Simulation summary

Q: What does LAK on r2SCAN geometries give for Se-doped In2O3 (Ia-3, 4.17% of O sites substituted, 1.9×10²¹ cm⁻³) (neutral dopants in a periodic supercell, undoped r2SCAN lattice parameters, without SOC) (remark: not checked against measurements)?
A: The calculated mean energy of the second-lowest impurity band in the gap (above the valence band edge) is 0.71 eV, the calculated bottom of the second-lowest impurity band in the gap (above the valence band edge) is 0.65 eV, the calculated top of the second-lowest impurity band in the gap (above the valence band edge) is 0.77 eV, the filling of the second-lowest impurity band in the gap is 100 %, the share on Se of the second-lowest impurity band in the gap is 30 % and the share on Se's neighbors of the second-lowest impurity band in the gap is 8 %.